First-principles data

Gallium on the nitrogen site in wurtzite gallium(III) nitride (charge +1, spin 3/2, about C3v symmetry, nucleus: N with 4 Ga at 1.92 to 1.95 Å, 3.23 Å from the atom with the most spin, mean of 3 alike) was studied in PBEsol on HSE06 geometries, where its isotropic part of the nitrogen-14 hyperfine tensor equals 5.13 MHz, its dipolar hyperfine coupling T of ¹⁴N (A∥ = A$_{iso}$ + 2T) equals 1.36 MHz, its e²Qq/h (¹⁴N) equals 0.55 MHz and its integrated spin magnetization in the atom's Voronoi volume equals 0.083 electrons. Within r²SCAN on HSE06 geometries, substitutional fluorine on the oxygen site adjacent to a silicon vacancy in sinoite (disilicon dinitride oxide) (charge -2, spin 1/2, about C1 symmetry, nucleus: N with 2 Si at 1.62 to 1.63 Å, 3.0 Å from the atom with the most spin) (remark: in a test radical the isotropic part was over 25% off the all-electron value) is found to have an isotropic part of the nitrogen-14 hyperfine tensor of 23.0 MHz and a dipolar hyperfine coupling T of ¹⁴N (A∥ = A$_{iso}$ + 2T) of 4.28 MHz.